Simulation summary

rhombohedral yttrium oxyfluoride (R-3m, #166), substitutional Er on the Y site (Er_Y) by HSE06 hybrid DFT (remark: this charge state isn't settled) → distance from the Er atom to its nearest neighbour, O (charge +3) 2.18 Å, displacement of the Er atom from the lattice site (charge +3) 0.25 Å, distance from the Er atom to its nearest neighbour, F (charge +2) 2.15 Å, displacement of the Er atom from the lattice site (charge +2) 0.23 Å
rhombohedral barium titanate, substitutional Er on the Ba site (Er_Ba) by DD-RSH-CAM → distance from the Er atom to its nearest neighbour, O (charge +1) 2.26 Å, displacement of the Er atom from the lattice site (charge +1) 0.51 Å, distance from the Er atom to its nearest neighbour, O (charge 0) 2.26 Å, displacement of the Er atom from the lattice site (charge 0) 0.56 Å
tetragonal PbTiO3 (P4mm), Er on Ti's site by DD-RSH-CAM (remark: this charge state isn't settled) → distance from the Er atom to its nearest neighbour, O (charge +1) 2.15 Å, displacement of the Er atom from the lattice site (charge +1) 0.06 Å, distance from the Er atom to its nearest neighbour, O (charge 0) 2.16 Å, displacement of the Er atom from the lattice site (charge 0) 0.01 Å, distance from the Er atom to its nearest neighbour, O (charge -1) 2.10 Å, displacement of the Er atom from the lattice site (charge -1) 0.10 Å
tausonite (strontium titanate), substitutional Er on the Sr site (Er_Sr) by DD-RSH-CAM → distance from the Er atom to its nearest neighbour, O (charge +1) 2.34 Å, displacement of the Er atom from the lattice site (charge +1) 0.39 Å